DFT results

* Ta diffusion along the Σ9 (221)[1-10] symmetric tilt grain boundary in fcc Rh: GGA-PBEsol (remark: the same calculation in r2SCAN missed its lab check) segregation energy relative to the most stable site in bulk Rh (negative = favourable) -0.22 eV